c-Si, divacancy (V_{Si}–V_{Si}), charge -1, spin 1/2, about Cs symmetry, nucleus: Si with 4 Si at 2.36 to 2.37 Å, 3.9 Å from the atom with the most spin, mean of 2 alike by DD-PBE0 on HSE06 geometries (remark: the ground state is unsure; may not be the lowest state of this charge; may be spin-contaminated; not the lowest state that a search found; the isotropic part lacks core polarization) → ²⁹Si isotropic hyperfine coupling constant -17.6 MHz, axial component b of the ²⁹Si hyperfine tensor (A∥ = a + 2b) -2.95 MHz
beta-Si3N4 in P63/m, Fe interstitial, charge +2, spin 2, about Ci symmetry, nucleus: Si with 4 N at 1.72 to 1.78 Å, 3.47 Å from the atom with the most spin, mean of 2 alike, the 2nd highest in isotropic coupling's size of 3 such by DD-PBE0 on HSE06 geometries (remark: the isotropic part lacks core polarization) → ²⁹Si isotropic hyperfine coupling constant -0.35 MHz, axial component b of the ²⁹Si hyperfine tensor (A∥ = a + 2b) -0.36 MHz